DFT results

Sn5GeAs6 (space group Cm); MS1 (remark: doubtful: it includes the strain energy of another functional's geometry); excess enthalpy over a mechanical mixture of C2/m GeAs and C2/m SnAs: 8.743 meV atom⁻¹